| Crystal | Space group | Theory | Result |
|---|---|---|---|
| AlGaV₂O₈ | No. 8 | r²SCAN-L | mean atomic volume 11.0 A^3/atom |
| SrCaRh2Zn | Imm2 | LDA | calculated band-gap energy 0.00 eV |